First-principles data

- hafnon (hafnium silicate), Mn at the Hf position (Mn_Hf), charge -1, spin 2, about C2v symmetry, nucleus: O with 1 Si at 1.63 Å, 1 Mn at 2.10 Å and 1 Hf at 2.21 Å, 2.1 Å from the atom with the most spin, mean of 2 alike: DD-PBE0 on HSE06 geometries (remark: the sign means little, as η is near 1) ¹⁷O NQCC 3.56 MHz
- α-aluminum oxide in No. 167, Au at the Al position (Au_Al), charge -1, spin 1/2, about C1 symmetry, nucleus: O with 3 Al at 1.77 to 1.88 Å and 1 Au at 2.15 Å, 2.15 Å from the atom with the most spin: r2SCAN on HSE06 geometries ¹⁷O NQCC 1.98 MHz, integrated spin magnetization in the atom's Voronoi volume -0.006 electrons
- ordered Hf0.5Zr0.5O2 in No. 7, W at the Hf position next to C at the O position (W_Hf–C_O), polar orthorhombic phase, Hf and Zr in alternate (001) planes, charge +1, spin 1/2, on the O site with 2 Hf and 1 Zr at a mean 2.11 Å, about C1 symmetry, nucleus: O with 1 W at 2.01 Å and 2 Zr at 2.10 to 2.22 Å, 2.78 Å from the atom with the most spin: r2SCAN on HSE06 geometries (remark: this charge is never the stable one) ¹⁷O NQCC -3.45 MHz, integrated spin magnetization in the atom's Voronoi volume 0.037 electrons
- monoclinic hafnia, Si at the Hf position next to Nb at the Hf position (Si_Hf–Nb_Hf), charge -2, spin 1/2, about C1 symmetry, nucleus: O with 1 Si at 1.70 Å and 2 Hf at 2.11 to 2.15 Å, 4.55 Å from the atom with the most spin: r2SCAN on HSE06 geometries (remark: may be spin-contaminated) ¹⁷O NQCC 2.28 MHz, integrated spin magnetization in the atom's Voronoi volume -0.041 electrons
- baddeleyite (zirconium dioxide), S at the O position (S_O), charge +3, spin 1/2, on the O site with 3 Zr at a mean 2.09 Å, about C1 symmetry, nucleus: O with 3 Zr at 2.11 to 2.27 Å and 1 S at 2.20 Å, 2.2 Å from the atom with the most spin: r2SCAN on HSE06 geometries (remark: this charge is never the stable one) ¹⁷O NQCC -3.38 MHz, integrated spin magnetization in the atom's Voronoi volume 0.127 electrons
- alpha-quartz silica in No. 154, Ir in an interstitial position (Ir_i), charge +2, spin 1/2, about C1 symmetry, nucleus: O with 2 Si at 1.63 to 1.66 Å and 1 Ir at 2.47 Å, 2.47 Å from the atom with the most spin: r2SCAN on HSE06 geometries (remark: the sign means little, as η is near 1) ¹⁷O NQCC 4.56 MHz
- magnesium oxide, Na at the Mg position next to N at the O position (Na_Mg–N_O), charge +1, spin 1/2, about Cs symmetry, nucleus: O with 6 Mg at 2.09 to 2.15 Å, 2.71 Å from the atom with the most spin, mean of 2 alike: PBEsol on HSE06 geometries (remark: this charge is never the stable one; the sign means little, as η is near 1) ¹⁷O NQCC -0.68 MHz
- zinc oxide, Na at the Zn position next to Ag at the Zn position (Na_Zn–Ag_Zn), charge -1, spin 1/2, about Cs symmetry, nucleus: O with 3 Zn at 1.93 to 1.97 Å and 1 Ag at 2.12 Å, 2.12 Å from the atom with the most spin: r2SCAN on HSE06 geometries (remark: sensitive to the k-mesh) ¹⁷O NQCC -1.13 MHz, integrated spin magnetization in the atom's Voronoi volume 0.086 electrons